Within r2SCAN, the (100) surface of Ba5Sr4In4 [I4/m] (ending in half a plane of Ba over BaSrIn) is found to have an outward displacement of the outermost Ba atoms relative to the slab centre of -0.01 Å. F on O's site next to F on O's site in β-Ga2O3 [C2/m] was studied in r2SCAN, where its lowest energy found relative to the nearest-neighbour configuration for defects 3.92 Å apart in charge state +2 equals 0.03 eV.